Simulation summary

HSE06 gives Ba1 Ga1 Pd2 [R-3m] a DOS within ~0.2 eV of EF of 0.415 states/eV per atom and a Fermi-surface average of vF of 6.093 10⁵ m/s.
BEEF-vdW predicts that Al1 Co2 Cu2 (001) [I4/mmm] (7.1 Å film) has a DOS within ~0.2 eV of EF of 1.174 states/eV per atom, a degree of spin polarisation around EF of -73.15 % and a highest spin magnetic moment among all atomic sites of 0.792 μ_B.
r²SCAN gives Ge2 Hf1 [Cmcm] a DOS within ~0.2 eV of EF of 0.281 states/eV per atom.
PBEsol predicts that Ag1 Au1 Zr2 [P4mm] has a DOS within ~0.2 eV of EF of 0.537 states/eV per atom, a Fermi-surface average of vF of 4.922 10⁵ m/s, a shear modulus (VRH average) of 58.95 GPa, a modulus of elasticity (Hill average) of 154.2 GPa, a second-order elastic constant C11 of 179.4 GPa and a second-order elastic constant C12 of 112.5 GPa.
PBEsol predicts that Ti8Ta [I4/mmm] has a DOS within ~0.2 eV of EF of 1.585 states/eV per atom, a shear modulus (VRH average) of 30.35 GPa, a modulus of elasticity (Hill average) of 84.18 GPa, a second-order elastic constant C11 of 187.1 GPa, a second-order elastic constant C12 of 66.98 GPa and a second-order elastic constant C13 of 117.2 GPa.
HSE06 predicts that Mg1 Ni2 Zr1 (110) [Fm-3m] (4.4 Å film) has a DOS within ~0.2 eV of EF of 0.498 states/eV per atom.
r²SCAN gives Al3 Nb2 Pd1 (10-10) [P63/mmc] (4.5 Å film) a DOS within ~0.2 eV of EF of 0.913 states/eV per atom.
SOGGA predicts that the (100) surface of Ir2CuO6 [P42/mnm] (4.5 Å film) has a DOS within ~0.2 eV of EF of 0.723 states/eV per atom.
PBEsol gives the (100) surface of Zr2AuAl2 [P4/mbm] (16.4 Å film) a DOS within ~0.2 eV of EF of 0.576 states/eV per atom.
PBEsol gives Ga4 La9 (101) [I4/m] (9.3 Å film) a DOS within ~0.2 eV of EF of 1.192 states/eV per atom.
HSE06 predicts that a (010) film of Ti2GaGe3 (about 11 Å thick (on the ordered crystal's own axes)) has a DOS within ~0.2 eV of EF of 0.473 states/eV per atom.
PBEsol gives Pd2 Te3 [R-3] a DOS within ~0.2 eV of EF of 0.583 states/eV per atom.
r2SCAN+D3(BJ) predicts that the (10-11) surface of Rh2AgSn4 [R-3m] (10.9 Å film) has a DOS within ~0.2 eV of EF of 0.619 states/eV per atom.
HSE06 predicts that Co1 Cu1 Sn6 (10-10) [R-3] (3.5 Å film) has a DOS within ~0.2 eV of EF of 0.409 states/eV per atom.
rev-vdW-DF2+SOC predicts that MnAlTe4 [P2/m] has a DOS within ~0.2 eV of EF of 0.503 states/eV per atom, a highest spin magnetic moment among all atomic sites of 3.041 μ_B and a maximum absolute local orbital moment of 0.087 μ_B.
LDA gives Al2 Au2 U1 [Cmme] (remark: not the ground state) a DOS within ~0.2 eV of EF of 2.311 states/eV per atom, a degree of spin polarisation around EF of 77.83 % and a highest spin magnetic moment among all atomic sites of 2.063 μ_B.
PBEsol predicts that the (001) surface of YNi4P2 [P42/mnm] (8.9 Å film) has a DOS within ~0.2 eV of EF of 0.781 states/eV per atom.
r²SCAN predicts that Cr1 Zn1 Zr2 [P4/mmm] has a DOS within ~0.2 eV of EF of 1.059 states/eV per atom and a Fermi-surface average of vF of 2.965 10⁵ m/s.
r²SCAN gives the (110) surface of ZrV4Ru5 [P4/mmm] (8.4 Å film) a DOS within ~0.2 eV of EF of 0.858 states/eV per atom.
PBEsol gives ordered MnCoSi0.5Ge0.5 (11-20) [P-6m2] (6.0 Å film) a DOS within ~0.2 eV of EF of 0.938 states/eV per atom, a degree of spin polarisation around EF of -10.02 % and a highest spin magnetic moment among all atomic sites of 2.735 μ_B.
PBEsol predicts that Co1 Ni4 [R-3m] has a DOS within ~0.2 eV of EF of 1.333 states/eV per atom, a degree of spin polarisation around EF of -75.15 %, a shear modulus (VRH average) of 113.9 GPa, a modulus of elasticity (Hill average) of 293.8 GPa, a second-order elastic constant C11 of 418.2 GPa and a second-order elastic constant C12 of 158.7 GPa.
PBEsol gives N1 Zr3 [R-3c] a DOS within ~0.2 eV of EF of 0.815 states/eV per atom, a shear modulus (VRH average) of 69.22 GPa, a modulus of elasticity (Hill average) of 178.6 GPa, a second-order elastic constant C11 of 231.8 GPa, a second-order elastic constant C12 of 95.98 GPa and a second-order elastic constant C13 of 96.82 GPa.
mBEEF gives Ca1 Ni1 Sb2 [P4/nmm] (remark: doubtful) a DOS within ~0.2 eV of EF of 0.499 states/eV per atom.
PBEsol gives the (100) surface of CdSn4Te5 [I4/m] (19.7 Å film) a DOS within ~0.2 eV of EF of 0.118 states/eV per atom.